Hf3CPN in P-3m1, No. 164; r²SCAN; unscreened Drude plasma energy: 3.42 eV; lowest principal unscreened plasma frequency: 1.73 eV; lowest plasmon excitation energy: 20.70 eV; localized surface plasmon resonance quality factor −ε1/ε2 at 633 nm: 0.62; solar absorptivity of the opaque material: 40 %; daylight transmission at 10 nm thickness: 33 %
SrMg5Ir2 in Immm, No. 71; r²SCAN; unscreened Drude plasma energy: 4.28 eV; lowest principal unscreened plasma frequency: 3.98 eV; lowest plasmon excitation energy: 8.62 eV; localized surface plasmon resonance quality factor −ε1/ε2 at 633 nm: 0.40; solar absorptivity of the opaque material: 38 %; daylight transmission at 10 nm thickness: 31 %
Y2N in P-3m1; r2SCAN+rVV10; unscreened Drude plasma energy: 2.50 eV; lowest principal unscreened plasma frequency: 2.15 eV; lowest plasmon excitation energy: 12.43 eV; solar absorptivity of the opaque material: 60 %; daylight transmission at 10 nm thickness: 61 %; hyperbolic bandwidth: 0.00 eV
La2Co in C2/m, No. 12; r2SCAN+rVV10; unscreened Drude plasma energy: 2.90 eV; lowest principal unscreened plasma frequency: 1.84 eV; lowest plasmon excitation energy: 10.73 eV; solar absorptivity of the opaque material: 40 %; daylight transmission at 10 nm thickness: 18 %; hyperbolic bandwidth: 0.00 eV